DFT results

[RPBE//r2SCAN+rVV10] fluorinated β-Ga₂O₃ (010) surface with an F coverage of 11.6 nm⁻², reaction Ga(OH)3* → Ga vacancy + Ga(OH)3(g) at a top Ga atom (originally bonded to 3 F and 2 O), cell area 1.37 nm² (remark: not checked against measurements; a state may be metastable; the surface is metastable, as it has a lower form): desorption energy of the etch product = 2.68 eV
[r2SCAN+rVV10] m-ZrO₂(1̄11) fluorinated to 18.0 F per nm², reaction Zr(OCH3)* + 3 F* → Zr vacancy + ZrF3(OCH3)(g) at a top Zr atom (originally bonded to already come out onto the surface, 6.4 Å from its site, and has 6 F), 1.33 nm² supercell with the surface rebuilt (remark: not checked against measurements; includes a rearrangement of the surface; the surface has many rebuilt forms, and lower ones may exist; the surface is metastable, as it has a lower form): desorption energy of the etch product = 2.90 eV
[r2SCAN+rVV10] CuCl2(001), reaction Cu(acac)2* → Cu vacancy + Cu(acac)2(g) at a top Cu atom (originally bonded to 4 Cl), 1.67 nm² cell (remark: not checked against measurements; a lower magnetic state may exist; a state is an ion pair, not a neutral adsorbed molecule; a state may be metastable; an electron also moves, which the equation doesn't show; its electronic state is in doubt): desorption energy of the etch product = 1.56 eV
[RPBE//r2SCAN+rVV10] Rh(111) with an adatom, reaction RhCl2(PMe3)2* → RhCl2(PMe3)2(g) at the added Rh atom (originally bonded to 3 Rh), cell area 1.55 nm² (remark: not checked against measurements; a state may be metastable; its electronic state is in doubt; r2SCAN+rVV10's magnetism here may be an artefact): desorption energy of the etch product = 1.23 eV